crystal, system, functional, remark, result
amorphous In-Ga-O with In:Ga = 3:1, "Ga atom (bonded to 4 O at 1.80 to 1.91 Å), quenched, defect-free, sample ID 8", DFT-r2SCAN, such values missed their lab check; a learned potential made the glass, gallium-71 quadrupolar coupling C_Q -24.7 MHz; asymmetry parameter of the nuclear quadrupole interaction 0.32
amorphous In-Ga-Zn-O (In:Ga:Zn = 3:2:1), "Ga atom (bonded to 4 O at 1.78 to 1.87 Å), quenched, defect-free, sample ID 8", HSE06 on r²SCAN geometries, such values missed their lab check; a learned potential made the glass, gallium-71 quadrupolar coupling C_Q -15.9 MHz
low-density amorphous InGaZnO4 (5.53 g/cm³), "Ga atom (bonded to 5 O; 3.79 Å from the defect) at two interstitial H from a split H2 (charge 0; as one H on metal and a hydroxyl; the metals nearest to either H are Zn at 1.6 Å, Ga at 2.4 Å, Zn at 2.5 Å, Ga at 2.6 Å and Zn at 2.7 Å)", DFT-r2SCAN, such values missed their lab check; a learned potential made the glass, gallium-71 quadrupolar coupling C_Q 21.2 MHz; asymmetry parameter of the nuclear quadrupole interaction 0.67
amorphous Ga-Zn oxide (Ga:Zn = 1:2), "Ga atom (neighbours O at 1.83, 1.84, 2.00 and 2.18 Å; H at 1.63 Å; nearest metal Ga at 2.93 Å; 1.63 Å from the defect) at an O vacancy holding two H (charge 0; as two H on metals; the missing O was bonded to 2 Ga and 1 Zn; nearest metals Zn at 1.7 Å, Ga at 2.3 Å, Ga at 2.3 Å, Zn at 3.4 Å and Ga at 3.4 Å)", DFT-r2SCAN, such values missed their lab check; a learned potential made the glass, gallium-71 quadrupolar coupling C_Q 20.1 MHz; asymmetry parameter of the nuclear quadrupole interaction 0.82
amorphous In-Ga-O with In:Ga = 1:2, "Ga atom (neighbours O at 1.87, 1.96, 1.97 and 2.00 Å; H at 1.70 Å; nearest metal Ga at 3.04 Å; 1.7 Å from the defect) at an O vacancy holding one H (charge -1; as H on metal; the missing O was bonded to 3 In and 1 Ga; nearest metals Ga at 1.8 Å, In at 2.2 Å, In at 2.4 Å, In at 2.7 Å and Ga at 2.8 Å)", HSE06 on r²SCAN geometries, "such values missed their lab check; a learned potential made the glass; metals trap two of the electrons, and in HSE06 such forms are almost never as stable as charge +1; includes a lasting rearrangement of the glass; the sign means little, as η is near 1", gallium-71 quadrupolar coupling C_Q -8.6 MHz; asymmetry parameter of the nuclear quadrupole interaction 0.90
amorphous Ga-Zn oxide (Ga:Zn = 1:1), "Ga atom (bonded to 4 O; 2.98 Å from the defect) at an O vacancy (charge 0; the missing O was bonded to 2 Ga and 1 Zn; nearest metals Zn at 1.4 Å, Ga at 1.7 Å, Ga at 3.0 Å, Ga at 3.1 Å and Ga at 3.4 Å)", DFT-r2SCAN, "such values missed their lab check; a learned potential made the glass; the sign means little, as η is near 1", gallium-71 quadrupolar coupling C_Q 14.0 MHz; asymmetry parameter of the nuclear quadrupole interaction 0.98
amorphous In-Ga oxide (In:Ga = 1:1), "Ga atom (bonded to 5 O; 3.05 Å from the defect) at an O vacancy holding two H (charge +2; as one H on metal and a hydroxyl; the missing O was bonded to 3 Ga; nearest metals Ga at 1.9 Å, Ga at 2.0 Å, Ga at 2.4 Å, In at 3.3 Å and Ga at 3.3 Å)", DFT-r2SCAN, such values missed their lab check; a learned potential made the glass, gallium-71 quadrupolar coupling C_Q 18.3 MHz; asymmetry parameter of the nuclear quadrupole interaction 0.65
amorphous Ga-Zn-O with Ga:Zn = 5:1, "Ga atom (bonded to 4 O at 1.81 to 1.86 Å) (the higher in coupling of 2 such), quenched, defect-free, sample ID 5", HSE06 on r²SCAN geometries, such values missed their lab check; a learned potential made the glass, gallium-71 quadrupolar coupling C_Q 16.1 MHz
amorphous Ga-Zn-O with Ga:Zn = 2:1, "Ga atom (bonded to 4 O; 3.84 Å from the defect) (the lower in coupling of 2 such) at an O vacancy with one H 2.5 Å away (charge -1; as H on metal; the missing O was bonded to 2 Ga and 2 Zn; the metals nearest to the vacant site are Zn at 1.6 Å, Ga at 2.1 Å, Ga at 2.2 Å, Zn at 2.4 Å and Ga at 3.6 Å)", DFT-r2SCAN, "such values missed their lab check; a learned potential made the glass; metals trap two of the electrons; the sign means little, as η is near 1", gallium-71 quadrupolar coupling C_Q -10.5 MHz; asymmetry parameter of the nuclear quadrupole interaction 0.99
amorphous In-Ga-Zn-O (In:Ga:Zn = 2:3:1), "Ga atom (bonded to 5 O; 3.62 Å from the defect) at an O vacancy (charge +2; the missing O was bonded to 2 In, 1 Ga and 1 Zn; nearest metals In at 2.0 Å, Zn at 2.0 Å, In at 2.4 Å, Ga at 2.6 Å and Ga at 3.6 Å)", DFT-r2SCAN, such values missed their lab check; a learned potential made the glass, gallium-71 quadrupolar coupling C_Q -12.7 MHz; asymmetry parameter of the nuclear quadrupole interaction 0.88
amorphous Ga2O3, "Ga atom (bonded to 5 O; 3.28 Å from the defect) at an O vacancy holding two H (charge 0; as two H on metals; the missing O was bonded to 3 Ga; nearest metals Ga at 1.9 Å, Ga at 2.2 Å, Ga at 2.6 Å, Ga at 2.7 Å and Ga at 2.9 Å)", LAK on r²SCAN geometries, "such values missed their lab check; a learned potential made the glass; the sign means little, as η is near 1", gallium-71 quadrupolar coupling C_Q -11.8 MHz
amorphous In-Ga-O with In:Ga = 1:5, "Ga atom (bonded to 4 O; 3.89 Å from the defect) at an O vacancy holding two H (charge +2; as one H on metal and a hydroxyl; the missing O was bonded to 3 Ga; nearest metals Ga at 1.9 Å, Ga at 2.2 Å, Ga at 2.3 Å, In at 3.5 Å and Ga at 3.7 Å)", HSE06 on r²SCAN geometries, "such values missed their lab check; a learned potential made the glass; the sign means little, as η is near 1", gallium-71 quadrupolar coupling C_Q 15.8 MHz
amorphous In-Ga oxide (In:Ga = 2:1), "Ga atom (bonded to 5 O; 3.65 Å from the defect) at interstitial H (charge +1; as a hydroxyl; nearest metals In at 2.6 Å, In at 2.8 Å, In at 2.8 Å, Ga at 3.3 Å and In at 3.6 Å)", HSE06 on r²SCAN geometries, such values missed their lab check; a learned potential made the glass, gallium-71 quadrupolar coupling C_Q -17.3 MHz
amorphous In-Ga-Zn-O (In:Ga:Zn = 1:2:1), "Ga atom (bonded to 5 O; to 4 O without the defect; 2.51 Å from the defect) at interstitial H (charge +1; as a hydroxyl; nearest metals Ga at 2.5 Å, Ga at 2.5 Å, Zn at 2.9 Å, In at 3.0 Å and In at 4.0 Å)", LAK on r²SCAN geometries, "such values missed their lab check; a learned potential made the glass; includes a lasting rearrangement of the glass; the sign means little, as η is near 1", gallium-71 quadrupolar coupling C_Q 20.4 MHz
amorphous Ga-Zn oxide (Ga:Zn = 1:5), "Ga atom (bonded to 4 O; 3.62 Å from the defect) at an O vacancy holding one H (charge +1; as H on metal; the missing O was bonded to 2 Ga and 1 Zn; nearest metals Ga at 1.9 Å, Ga at 2.0 Å, Zn at 2.6 Å, Zn at 3.0 Å and Zn at 3.4 Å)", LAK on r²SCAN geometries, such values missed their lab check; a learned potential made the glass, gallium-71 quadrupolar coupling C_Q -15.6 MHz
amorphous In-Ga-Zn oxide (In:Ga:Zn = 1:4:1), "Ga atom (bonded to 4 O; 3.24 Å from the defect) at interstitial H (charge +1; as a hydroxyl; nearest metals Ga at 2.4 Å, Ga at 2.4 Å, Ga at 2.7 Å, In at 3.1 Å and Ga at 3.1 Å)", LAK on r²SCAN geometries, such values missed their lab check; a learned potential made the glass, gallium-71 quadrupolar coupling C_Q -10.9 MHz